Q: What does GGA-PBEsol give for tetragonal HfTa4C4P (I4/mmm, #139)?
A: The density of states within about 0.2 eV of the Fermi energy is 0.332 states/eV per atom.